DFT results

Task: estimate the HSE06 with spin–orbit coupling result for the AlN/Ga0.4375Al0.5625N interface, pseudomorphic on AlN(0001).
Answer: ΔEc (Ga0.4375Al0.5625N relative to AlN) -0.743 eV, calculated energy gap of AlN 5.636 eV and calculated energy gap of Ga0.4375Al0.5625N 4.539 eV

Task: estimate the r²SCAN result for the GeO2/Ge(001) interface containing F interstitials (at a coverage of 1.55 × 10¹⁴ atoms cm⁻²) (remark: a nearly equal site gives another shift; includes band bending; a lone dopant may differ; an idealized interface; this method failed its lab check).
Answer: dopant-induced potential step at the GeO2/Ge interface (positive when GeO2 bands rise relative to Ge) 0.55 eV

Task: estimate the r2SCAN+rVV10 result for an Ir (001) coating on AlN (10−10).
Answer: interfacial distance 1.96 Å

Task: estimate the r2SCAN+rVV10 with dielectric-dependent hybrid r2SCAN band edges result for I-42d ZnSiAs2(110) on I-42d MgGeP2(110) (remark: not checked against measurements).
Answer: ΔEv (ZnSiAs2 relative to MgGeP2) 0.75 eV and ΔEc (ZnSiAs2 relative to MgGeP2) 0.26 eV